With DFT (r2SCAN), we obtain for a sodium-for-silver substitution (Na_Ag) in Ga₂AuAgSe₄ (space group I-4) (on 1 of 5 sublattice sites) a lattice constant a of 5.996 Å, a unit cell dimension c of 11.05 Å, a mean dopant-site bond length (CN = 4) of 2.747 Å and a ΔV_atom/V_atom of 0.645 %.

Calculations on a neutral Cu-on-La antisite (15-fold site) in La3Fe2Cu2Si4 (space group Immm) (33-atom cell, from the pure elements) with r2SCAN+rVV10 (remark: doubtful: it includes the strain energy of another functional's geometry) yield an energy of formation of 4.00 eV.